First-principles data

Compound, Space group, System, Theory, Remark, Result
rhombohedral ScWN₃ (scandium tungsten nitride), R3c, H interstitial, r2SCAN, -, volume that one added H atom takes up 5.5 Å³; change of the cell's net moment with one H atom added 0.00 μB
trigonal In₂Al₄O₉ (indium aluminum oxide), P3̄c1, H interstitial, r2SCAN, -, volume that one added H atom takes up 8.2 Å³; change of the cell's net moment with one H atom added 0.00 μB
rhombohedral Si₁₉Te₈, R3c, H interstitial, r2SCAN, -, volume that one added H atom takes up 14.2 Å³; change of the cell's net moment with one H atom added 0.00 μB
tetragonal CeMn₂Ge₄O₁₂, P4/nbm, H interstitial, r2SCAN+U, -, volume that one added H atom takes up 9.5 Å³; change of the cell's net moment with one H atom added 0.33 μB
Zr3SiO8, I-42m, interstitial H, r2SCAN, -, volume that one added H atom takes up 8.0 Å³; change of the cell's net moment with one H atom added 0.99 μB
Ga2MoO6, P42/mnm, interstitial H, r2SCAN, -, volume that one added H atom takes up 6.7 Å³; change of the cell's net moment with one H atom added 0.79 μB
cubic Sr₄Bi₆O₁₉ (strontium bismuth oxide), I23, H interstitial, r2SCAN, -, volume that one added H atom takes up -1.8 Å³; change of the cell's net moment with one H atom added 0.00 μB
monoclinic Ho₄Pd₁₀Ga₂₁ intermetallic, C2/m, H interstitial, r2SCAN, 4f moments left out, volume that one added H atom takes up 3.4 Å³; change of the cell's net moment with one H atom added 0.00 μB; binding energy of one added H atom -0.508 eV